Compound & Method & Remark & Result \\
\hline
Hf$_{0.5}$Ti$_{0.5}$O$_2$ glass & r2SCAN meta-GGA & a learned potential made the glass & static relative permittivity 24.5 \\
Hf$_{0.54}$Ba$_{0.46}$O$_{1.54}$ glass & r2SCAN meta-GGA & a learned potential made the glass & static relative permittivity 15.3 \\
amorphous Zn72Hf14Si14 oxide & r2SCAN+rVV10 & a learned potential made the glass & density (d) 5.816 g/cc; elastic modulus (E) 101 GPa; mean coordination of the cations 4.44; mean bond length 1.961 Å; energy of formation -2.22 eV/atom \\
Ge$_5$S$_{22}$Si$_{28}$Te$_{45}$ glass & r2SCAN with HSE06's shift & a learned potential made the glass & index of refraction at 1550 nm 2.722 \\
Al$_{0.59}$Ge$_{0.27}$Si$_{0.14}$O$_{1.705}$ glass & r2SCAN meta-GGA & a learned potential made the glass & static relative permittivity 8.62 \\
S$_{21}$Se$_{73}$Si$_6$ glass & r2SCAN with HSE06's shift & a learned potential made the glass & index of refraction at 1550 nm 2.473 \\
Al$_{0.69}$B$_{0.31}$O$_{1.5}$ glass & r2SCAN+rVV10 & a learned potential made the glass & density (d) 2.862 g/cc; elastic modulus (E) 124 GPa; mean coordination of the cations 4.20; mean bond length 1.719 Å; energy of formation -3.00 eV/atom \\
Si$_{0.49}$C$_{0.4}$N$_{0.11}$ glass (2.800 g/cc) & r2SCAN+rVV10 & a learned potential made the glass & elastic modulus (E) 280 GPa; mean bond length 1.898 Å; energy of formation -0.0677 eV/atom; pressure -8.7 GPa \\